Computed values

Within HSE06+D3(BJ)//r2SCAN+rVV10, Fe_2/ML-WSe₂ (ML = monolayer) (no reaction with the surface) (remark: the same calculation in r2SCAN+rVV10 missed its lab check; rests on an intact structure that is metastable against reacting with the surface; the flat form isn't level) is found to have an energy of the heaped or upright form less the flat-lying form of -0.11 eV.
Within HISS, a C vacancy near the interface of SiO2 on 4H-SiC(11-20) (2.2 Å into the 4H-SiC from interface 2, at a site bonded to 4 Si) (remark: one site in one model; the defect moves or rebonds away from this site; a charge may be bound only by the small cell; the same calculation in HSE06 missed its lab check) is found to have a U_eff (q = 0) of 1.97 eV and a U_eff (q = -1) of -0.56 eV.
the reaction CH3OH* → CH3* + OH* on Al/Sc-terminated Al3Sc(111) was studied in r2SCAN+rVV10//rev-vdW-DF2 (remark: the same calculation in rev-vdW-DF2 missed its lab check), where its activation barrier relative to the adsorbed reactant equals 1.13 eV and its apparent activation energy relative to the gas-phase reactant equals 0.15 eV.
the Hf(NCO)⁺ + NCO dissociation channel of isolated Hf(NCO)₂⁺ was studied in ωB97M-V//ωB97X-D3(BJ) (remark: not checked against measurements; spin-contaminated), where its dissociation energy at 0 K equals 4.83 eV.